DFT results

formula & case & functional & result \\
\hline
an isolated pair of neutral V and Sr atoms & lowest electronic state found, spin-unrestricted & scalar-relativistic r²SCAN & expectation value of S² (2 Å apart) 8.98; expectation value of S² (2.2 Å apart) 9.15; expectation value of S² (2.4 Å apart) 9.24; expectation value of S² (2.6 Å apart) 9.30 \\
an isolated pair of neutral He and Ag atoms & lowest electronic state found, spin-unrestricted & scalar-relativistic r²SCAN & expectation value of S² (0.07 Å apart) 0.76; expectation value of S² (0.1 Å apart) 0.76; expectation value of S² (0.125 Å apart) 0.76; expectation value of S² (0.15 Å apart) 0.76; expectation value of S² (0.2 Å apart) 0.76; expectation value of S² (0.25 Å apart) 0.76 \\
free pair of neutral arsenic and ruthenium atoms & lowest electronic state found, spin-unrestricted & scalar-relativistic r²SCAN & expectation value of S² (0.7 Å apart) 0.76; expectation value of S² (0.8 Å apart) 3.76; expectation value of S² (0.9 Å apart) 3.76; expectation value of S² (1 Å apart) 3.76; expectation value of S² (1.1 Å apart) 0.75; expectation value of S² (1.2 Å apart) 0.75 \\
free pair of neutral iron and rhodium atoms & lowest electronic state found, spin-unrestricted & scalar-relativistic r²SCAN & expectation value of S² (2 Å apart) 8.84 \\
free pair of neutral lithium and carbon atoms & lowest electronic state found, spin-unrestricted & scalar-relativistic r²SCAN & expectation value of S² (0.25 Å apart) 0.76; expectation value of S² (0.3 Å apart) 0.76; expectation value of S² (0.35 Å apart) 0.76; expectation value of S² (0.4 Å apart) 0.76; expectation value of S² (0.45 Å apart) 0.76; expectation value of S² (0.5 Å apart) 0.76 \\
free pair of neutral chlorine and zinc atoms & lowest electronic state found, spin-unrestricted & scalar-relativistic r²SCAN & expectation value of S² (0.5 Å apart) 0.76; expectation value of S² (0.6 Å apart) 0.75; expectation value of S² (0.7 Å apart) 0.75; expectation value of S² (0.8 Å apart) 0.75; expectation value of S² (0.9 Å apart) 0.75; expectation value of S² (1 Å apart) 0.75 \\
free pair of neutral helium and germanium atoms & lowest electronic state found, spin-unrestricted & scalar-relativistic r²SCAN & expectation value of S² (0.3 Å apart) 2.01; expectation value of S² (0.35 Å apart) 2.01; expectation value of S² (0.4 Å apart) 2.01; expectation value of S² (0.45 Å apart) 2.01; expectation value of S² (0.5 Å apart) 2.01; expectation value of S² (0.6 Å apart) 2.01 \\
free pair of neutral calcium and rhenium atoms & lowest electronic state found, spin-unrestricted & scalar-relativistic r²SCAN & expectation value of S² (1.3 Å apart) 0.75; expectation value of S² (1.4 Å apart) 0.75; expectation value of S² (1.5 Å apart) 0.76; expectation value of S² (1.6 Å apart) 0.76; expectation value of S² (1.8 Å apart) 3.83; expectation value of S² (2 Å apart) 3.90 \\
free pair of neutral chlorine and scandium atoms & lowest electronic state found, spin-unrestricted & scalar-relativistic r²SCAN & expectation value of S² (0.45 Å apart) 0.00; expectation value of S² (0.5 Å apart) 6.01; expectation value of S² (0.6 Å apart) 6.01; expectation value of S² (0.7 Å apart) 1.18; expectation value of S² (0.8 Å apart) 6.00; expectation value of S² (0.9 Å apart) 6.00 \\
free pair of neutral chromium and rhenium atoms & lowest electronic state found, spin-unrestricted & scalar-relativistic r²SCAN & expectation value of S² (1.3 Å apart) 0.75; expectation value of S² (1.4 Å apart) 0.76; expectation value of S² (1.5 Å apart) 0.76; expectation value of S² (1.6 Å apart) 0.83; expectation value of S² (1.8 Å apart) 2.32; expectation value of S² (2 Å apart) 3.34 \\
an isolated pair of neutral P and Ta atoms & lowest electronic state found, spin-unrestricted & scalar-relativistic r²SCAN & expectation value of S² (0.6 Å apart) 0.00; expectation value of S² (0.7 Å apart) 0.00; expectation value of S² (0.8 Å apart) 0.00; expectation value of S² (0.9 Å apart) 0.00; expectation value of S² (1 Å apart) 2.01; expectation value of S² (1.1 Å apart) 2.18 \\
free pair of neutral carbon and zirconium atoms & lowest electronic state found, spin-unrestricted & scalar-relativistic r²SCAN & expectation value of S² (0.9 Å apart) 2.00; expectation value of S² (1 Å apart) 2.00; expectation value of S² (1.1 Å apart) 0.21; expectation value of S² (1.2 Å apart) 0.00; expectation value of S² (1.3 Å apart) 0.00; expectation value of S² (1.4 Å apart) 0.00 \\
free pair of neutral cobalt and yttrium atoms & lowest electronic state found, spin-unrestricted & scalar-relativistic r²SCAN & expectation value of S² (2 Å apart) 0.00 \\
free pair of neutral molybdenum and rhenium atoms & lowest electronic state found, spin-unrestricted & scalar-relativistic r²SCAN & expectation value of S² (0.35 Å apart) 0.75; expectation value of S² (0.4 Å apart) 1.37; expectation value of S² (0.45 Å apart) 3.76; expectation value of S² (0.5 Å apart) 3.75; expectation value of S² (0.6 Å apart) 3.75; expectation value of S² (0.7 Å apart) 3.75 \\
an isolated pair of neutral F and Al atoms & lowest electronic state found, spin-unrestricted & scalar-relativistic r²SCAN & expectation value of S² (1.4 Å apart) 0.00 \\
an isolated pair of neutral Sr and Ba atoms & lowest electronic state found, spin-unrestricted & scalar-relativistic r²SCAN & expectation value of S² (0.8 Å apart) 0.00; expectation value of S² (0.9 Å apart) 0.00; expectation value of S² (1 Å apart) 2.01; expectation value of S² (1.1 Å apart) 2.01; expectation value of S² (1.2 Å apart) 0.00; expectation value of S² (1.3 Å apart) 2.01 \\